Calculated properties

rhombohedral PtSe [R-3m]; rev-vdW-DF2; formation energy per atom -0.2 eV atom⁻¹
monoclinic Ti2La2O7 [P2_1]; r²SCANh; net magnetic moment μ 0.0 μB per atom
tetragonal ordered SrLaHg0.5Zn0.5Tl [P-4m2]; DFT (r2SCAN); bulk modulus B0 42 GPa
trigonal Sb2TeSe2 [P-3m1]; hybrid DFT (HSE06); calculated E_gap 0.8 eV
(100) monoclinic Be2Ge3O8 surface [C2/m]; DFT (r2SCAN); valence band maximum below the vacuum level 7.2 eV
Sn2SbAs [R-3m]; DFT (r2SCAN); modulus of rigidity (G) 36 GPa; modulus of elasticity 92 GPa
ZrOSe [P213]; DFT (r2SCAN); mean atomic volume 17 Å³ per atom
orthorhombic YB2C3 [Cmmm], spin-orbit: if heavy; phonons alone in r²SCAN, at 300 K; intrinsic (phonon-limited) resistivity ρ at 300 K 19.43 μΩ-cm; electron λ_mfp (300 K, r2SCAN, any SOC correction applied) 11.7 nm